* Si0.5Ge0.5(100) with 1.6 O atoms per nm² adsorbed onto its 2×1 phase of doubly Cl-occupied dimers (one Cl on each atom), 1.23 nm² cell: r²SCAN+rVV10 (remark: a rebuilt layer, which a real surface needn't reach; from a provisional projection; one random arrangement of the alloy) mean ICOHP of the intact back bonds to Ge, Si before the modification (surface Si bonded to 1 O of the added atoms) -5.35 eV, mean ICOHP of the intact back bonds to Ge, Si after the modification (surface Si bonded to 1 O of the added atoms) -5.50 eV